Computed values

We ran DFT-LDA on a neutral P vacancy (V_P) in a sheet of NiPS3 (30 atoms/cell) (remark: doubtful) and found that its vertical distance between the top and bottom atoms is 3.429 Å, its avg. 1NN radial relaxation around the defect (+ outward, − inward) is -0.377 Å and its maximum atomic displacement in the host lattice is 1.055 Å. When a two-dimensional crystal of AsBiSe2Te (R3m) (1 layer thick) is calculated with DFT-LDA, the electron effective mass is 0.09 m0. We ran r2SCAN+D4 on the (001) face of orthorhombic InS (t_film = 3.9 Å) (remark: doubtful: it includes the strain energy of another functional's geometry) and found that its surface formation energy is 0.27 J/m^2. When HfN4Si2 (Cc) is calculated with SevenNet-l3i5 (machine-learned potential), the volume per atom is 10.9 Å³/atom. We ran r2SCAN+rVV10 on WSTe (Pm) and found that its D(E) averaged from about 0.4 eV below to about 0.4 eV above EF is 0.257 states/eV per atom. We ran DFT (r2SCAN) on a two-dimensional crystal of NbO2 (P63/mmc) (2 ML) and found that its D(E) averaged from about 0.2 eV below to about 0.2 eV above EF is 0.749 states/eV per atom. When a neutral Y vacancy (V_Y) (site 2 of 2) in GaN3Y2 (P3m1) (24 atoms/cell) is calculated with HSE06@PBE, the theoretical HOMO-LUMO energy gap ΔEHL is 0.782 eV, the net spin magnetisation per cell is 3 μ_B and the highest spin moment of any atom is 0.245 μ_B. We ran DFT (PBEsol) on SnSiO4 (I41md) and found that its directionally averaged hole effective mass (harmonic mean) is 1.352 m0, its Hill shear modulus is 87.35 GPa, its VRH Young's modulus is 230.8 GPa, its elastic stiffness constant C11 is 409.7 GPa, its elastic stiffness constant C12 is 10.03 GPa and its elastic stiffness constant C13 is 156.7 GPa. We ran DFT (PBE) on CoHfSi (F-43m) and found that its magnetization M is 0.28 μB/atom. We ran DFT (r2SCAN) on Ba3Cl3Mg2P3Sr (Cm) (remark: doubtful: it includes the strain energy of another functional's geometry) and found that its ΔHf is -1.57 eV atom⁻¹. When the (001) face of In (I4/mmm) (t_film = 9.2 Å) is calculated with PBE+rVV10L (remark: doubtful: it includes the strain energy of another functional's geometry), the surface formation energy is 0.54 J/m^2. As measured, In (I4/mmm) has a mean surface energy of 0.674 J/m² (high temperature, near melting point). We ran r2SCAN+rVV10 on a neutral As-on-Fe antisite defect (As_Fe) in As2Fe2Sr (I4/mmm) (25-atom host supercell, chemical potentials taken from the elemental phases) (remark: doubtful: it includes the strain energy of another functional's geometry) and found that its formation energy E_f is -0.13 eV. When the (100) face of Ge2LaNi2 (I4/mmm) (t_film = 4.2 Å) is calculated with DFT (PBEsol), the workfunction is 3.95 eV. When IrNiSi2 (Pmn21) is calculated with DFT (PBE), the lattice parameter a is 3.475 Å, the cell parameter along the b axis is 5.265 Å, the c is 5.919 Å, the density is 9.418 g/cc, the average nearest-neighbor distance ⟨dNN⟩ is 2.369 Å and the minimum interatomic distance is 2.361 Å. When MgSSeZn (P3m1) is calculated with revPBE, the theoretical largest gap near EF is 1.768 eV and the theoretical HOMO-LUMO energy gap ΔEHL is 1.768 eV. We ran PBE0 on O5SbTa (Pm) and found that its theoretical VBM–CBM gap is 3.90 eV.